1. TlIr(SO4)2 in P-3, No. 147: r2SCAN electrons per atom (filled shells, Tl 6s) 2.0, band centre from the valence band top (filled shells, Tl 6s) -3.34 eV, electrons per atom (filled shells, Tl 6p) 0.4, band centre from the valence band top (filled shells, Tl 6p) -5.12 eV, electrons per atom (filled shells, Ir 5d) 7.1, band centre from the valence band top (filled shells, Ir 5d) -1.97 eV
2. CaCo4B4 in P42/n, No. 86: r2SCAN electrons per atom (filled shells, Co 3d) 7.8, band centre from the Fermi level (filled shells, Co 3d) -2.52 eV, electrons per atom (filled shells, B 2p) 2.7, band centre from the Fermi level (filled shells, B 2p) -4.50 eV
3. Cr6GaAs in R-3, No. 148: r2SCAN electrons per atom (filled shells, As 4s) 1.6, band centre from the Fermi level (filled shells, As 4s) -12.50 eV, electrons per atom (filled shells, As 4p) 3.9, band centre from the Fermi level (filled shells, As 4p) -4.93 eV
4. YNiRh2Ga4 in R-3m: r2SCAN electrons per atom (filled shells, Ga 4s) 1.1, band centre from the Fermi level (filled shells, Ga 4s) -7.28 eV, electrons per atom (filled shells, Ga 4p) 2.2, band centre from the Fermi level (filled shells, Ga 4p) -3.81 eV
5. C16H20CuMo6N6O22 in P-1, No. 2: r2SCAN+rVV10 electrons per atom (filled shells, Cu 3d) 9.2, band centre from the valence band top (filled shells, Cu 3d) -2.38 eV, electrons per atom (filled shells, Mo 4d) 3.4, band centre from the valence band top (filled shells, Mo 4d) -4.94 eV, electrons per atom (filled shells, C 2p) 2.6, band centre from the valence band top (filled shells, C 2p) -5.23 eV
6. Ba2Sc2Sb2As in I4/mmm, No. 139: r2SCAN+rVV10 electrons per atom (filled shells, Sb 5p) 4.5, band centre from the Fermi level (filled shells, Sb 5p) -2.67 eV, electrons per atom (filled shells, As 4s) 1.6, band centre from the Fermi level (filled shells, As 4s) -11.58 eV, electrons per atom (filled shells, As 4p) 4.2, band centre from the Fermi level (filled shells, As 4p) -3.63 eV
7. Y3Nb3Ru10B4 in Amm2: r2SCAN electrons per atom (filled shells, B 2p) 2.4, band centre from the Fermi level (filled shells, B 2p) -3.81 eV
8. Rb2CoI4 in P21/m, No. 11: r2SCAN+U+rVV10 electrons per atom (filled shells, Rb 4p) 6.0, band centre from the valence band top (filled shells, Rb 4p) -9.97 eV, electrons per atom (filled shells, Co 3d) 7.4, band centre from the valence band top (filled shells, Co 3d) -3.51 eV, electrons per atom (filled shells, I 5p) 5.6, band centre from the valence band top (filled shells, I 5p) -1.18 eV
9. HgZrF5 in P21/c: r2SCAN electrons per atom (filled shells, Hg 5d) 9.9, band centre from the valence band top (filled shells, Hg 5d) -4.46 eV, electrons per atom (filled shells, Zr 4d) 1.4, band centre from the valence band top (filled shells, Zr 4d) -4.65 eV, electrons per atom (filled shells, F 2p) 5.6, band centre from the valence band top (filled shells, F 2p) -3.32 eV
10. YZrNi2P2 in P63/mmc, No. 194: r2SCAN electrons per atom (filled shells, P 3p) 3.9, band centre from the Fermi level (filled shells, P 3p) -4.23 eV
11. PdGa2Br8 in C2/m, No. 12: r2SCAN+rVV10 electrons per atom (filled shells, Pd 4d) 8.9, band centre from the valence band top (filled shells, Pd 4d) -1.58 eV, electrons per atom (filled shells, Ga 4s) 1.0, band centre from the valence band top (filled shells, Ga 4s) -7.30 eV, electrons per atom (filled shells, Ga 4p) 1.6, electrons per atom (filled shells, Br 4p) 5.3
12. FeMo2Te4 in P1, No. 1: r2SCAN+rVV10 electrons per atom (filled shells, Fe 3d) 6.8, band centre from the Fermi level (filled shells, Fe 3d) -2.75 eV, electrons per atom (filled shells, Mo 4d) 5.3, band centre from the Fermi level (filled shells, Mo 4d) -2.59 eV, electrons per atom (filled shells, Te 5s) 1.8, band centre from the Fermi level (filled shells, Te 5s) -11.53 eV
13. PCl5 in C2/m: r2SCAN+rVV10 electrons per atom (filled shells, P 3p) 2.5, electrons per atom (filled shells, Cl 3p) 5.2, band centre from the valence band top (filled shells, Cl 3p) -2.94 eV
14. Mn2TaGa in Fm-3m, No. 225: r2SCAN electrons per atom (filled shells, Mn 3d) 5.7, band centre from the Fermi level (filled shells, Mn 3d) -2.58 eV, electrons per atom (filled shells, Ta 5d) 4.2, band centre from the Fermi level (filled shells, Ta 5d) -2.45 eV, electrons per atom (filled shells, Ga 4s) 1.2, band centre from the Fermi level (filled shells, Ga 4s) -7.64 eV
15. CuNbO3F in P-1, No. 2: r2SCAN electrons per atom (filled shells, F 2p) 5.6, band centre from the valence band top (filled shells, F 2p) -4.03 eV
16. CmRhIr in Imma: r2SCAN electrons per atom (filled shells, Ir 5d) 7.9, band centre from the Fermi level (filled shells, Ir 5d) -2.84 eV
17. Cd(VO)2(PO4)2 in P21/c: r2SCAN+U electrons per atom (filled shells, Cd 4d) 9.9, band centre from the valence band top (filled shells, Cd 4d) -7.87 eV, electrons per atom (filled shells, V 3d) 3.0, band centre from the valence band top (filled shells, V 3d) -3.43 eV, electrons per atom (filled shells, P 3p) 1.0, band centre from the valence band top (filled shells, P 3p) -6.59 eV
18. Cs3Re2NCl10 in I4/mmm: r2SCAN+rVV10 electrons per atom (filled shells, Cl 3p) 5.5, band centre from the valence band top (filled shells, Cl 3p) -2.37 eV
19. K2PaSbO6 in P4/mmm, No. 123: r2SCAN electrons per atom (filled shells, Sb 5s) 0.8, band centre from the valence band top (filled shells, Sb 5s) -7.81 eV, electrons per atom (filled shells, Sb 5p) 1.1, band centre from the valence band top (filled shells, Sb 5p) -4.33 eV, electrons per atom (filled shells, O 2p) 4.9, band centre from the valence band top (filled shells, O 2p) -2.12 eV
20. LiTl3Zr2Se6 in C2/m, No. 12: r2SCAN+rVV10 electrons per atom (filled shells, Tl 6s) 1.8, band centre from the valence band top (filled shells, Tl 6s) -5.34 eV, electrons per atom (filled shells, Tl 6p) 1.0, electrons per atom (filled shells, Zr 4d) 2.6, electrons per atom (filled shells, Se 4p) 4.6, band centre from the valence band top (filled shells, Se 4p) -3.05 eV
21. Am2O2At in C2/m, No. 12: r2SCAN electrons per atom (filled shells, Am 6d) 1.2, band centre from the Fermi level (filled shells, Am 6d) -4.64 eV, electrons per atom (filled shells, Am 5f) 6.6, band centre from the Fermi level (filled shells, Am 5f) -0.68 eV, electrons per atom (filled shells, O 2p) 4.7, band centre from the Fermi level (filled shells, O 2p) -4.63 eV
22. Sc2Pd9Sn in P4/mmm, No. 123: r2SCAN electrons per atom (filled shells, Sc 3d) 1.7, band centre from the Fermi level (filled shells, Sc 3d) -2.54 eV, electrons per atom (filled shells, Pd 4d) 9.3, band centre from the Fermi level (filled shells, Pd 4d) -2.71 eV, electrons per atom (filled shells, Sn 5s) 1.4, band centre from the Fermi level (filled shells, Sn 5s) -7.50 eV
23. Sc7Ru3 in C2/m, No. 12: r2SCAN electrons per atom (filled shells, Sc 3d) 1.8, band centre from the Fermi level (filled shells, Sc 3d) -1.61 eV, electrons per atom (filled shells, Ru 4d) 7.6, band centre from the Fermi level (filled shells, Ru 4d) -2.00 eV
24. Nb3RhC in Cmcm: r2SCAN electrons per atom (filled shells, Nb 4d) 4.0, band centre from the Fermi level (filled shells, Nb 4d) -2.82 eV, electrons per atom (filled shells, Rh 4d) 8.2, band centre from the Fermi level (filled shells, Rh 4d) -3.31 eV, electrons per atom (filled shells, C 2p) 3.2, band centre from the Fermi level (filled shells, C 2p) -4.43 eV
25. Ge(SO4)2 in C2/c: r2SCAN+rVV10 electrons per atom (filled shells, O 2p) 4.8, band centre from the valence band top (filled shells, O 2p) -2.74 eV
26. Ba4NiZn3 in Pmm2, No. 25: r2SCAN electrons per atom (filled shells, Ba 5p) 6.0, band centre from the Fermi level (filled shells, Ba 5p) -14.36 eV, electrons per atom (filled shells, Ni 3d) 9.2, band centre from the Fermi level (filled shells, Ni 3d) -1.42 eV, electrons per atom (filled shells, Zn 3d) 10, band centre from the Fermi level (filled shells, Zn 3d) -7.37 eV
27. C18H16N2S2 in P-1, No. 2: r2SCAN+rVV10 electrons per atom (filled shells, S 3p) 3.9, band centre from the valence band top (filled shells, S 3p) -3.02 eV
28. Ni6Ga2B in Fm-3m, No. 225: r2SCAN electrons per atom (filled shells, B 2p) 2.7, band centre from the Fermi level (filled shells, B 2p) -5.30 eV
29. Nb10Ge6N in P-31m, No. 162: r2SCAN electrons per atom (filled shells, Nb 4d) 4.2, band centre from the Fermi level (filled shells, Nb 4d) -2.87 eV, electrons per atom (filled shells, Ge 4s) 1.2, band centre from the Fermi level (filled shells, Ge 4s) -9.90 eV, electrons per atom (filled shells, Ge 4p) 2.8, band centre from the Fermi level (filled shells, Ge 4p) -3.92 eV
30. La2Ir3Ge in R-3m, No. 166: r2SCAN electrons per atom (filled shells, La 5d) 2.2, band centre from the Fermi level (filled shells, La 5d) -3.07 eV, electrons per atom (filled shells, La 4f) 0.3, band centre from the Fermi level (filled shells, La 4f) -2.08 eV, electrons per atom (filled shells, Ir 5d) 8.0, band centre from the Fermi level (filled shells, Ir 5d) -2.68 eV
31. Li2ReO3 in R-3c: r2SCAN electrons per atom (filled shells, Re 5d) 4.7, band centre from the valence band top (filled shells, Re 5d) -3.75 eV, electrons per atom (filled shells, O 2p) 5.1, band centre from the valence band top (filled shells, O 2p) -4.98 eV
32. TaW4Mo5 in P4/mmm, No. 123: r2SCAN electrons per atom (filled shells, Ta 5d) 3.9, band centre from the Fermi level (filled shells, Ta 5d) -2.48 eV, electrons per atom (filled shells, W 5d) 4.8, band centre from the Fermi level (filled shells, W 5d) -3.03 eV, electrons per atom (filled shells, Mo 4d) 5.3, band centre from the Fermi level (filled shells, Mo 4d) -2.86 eV